First-principles data

At the PET-OMat-S (machine-learned potential) level, Li3GdSb2 in P-3m1 shows a shear modulus (Hill average) of 32.01 GPa, a Young's modulus (Hill average) of 76.50 GPa, an elastic constant C11 of 91.88 GPa, an elastic constant C12 of 17.32 GPa, an elastic constant C13 of 17.89 GPa and an elastic constant C33 of 86.28 GPa.